First-principles data

When the etch step (*NH)(*O)2SiF + HF(g) + NH3(g) → (*O)2SiF2···*NH2 + NH3(g) (HF adding across the Si-N back bond, with NH3 as the proton's relay; NH in place of one of the site's O neighbours) on α-cristobalite SiO2(101) with 4.9 ≡Si-OH per nm² (one OH per surface Si bearing it) (1.63 nm² cell) is calculated with rev-vdW-DF2//r2SCAN+rVV10 (remark: not checked against measurements), the ΔE_rxn (separated reactants → separated products) is -0.45 eV, the E(adsorbed products) − E(separated reactants) is -1.03 eV and the desorption energy (E_des) of the gas-phase product is 0.59 eV.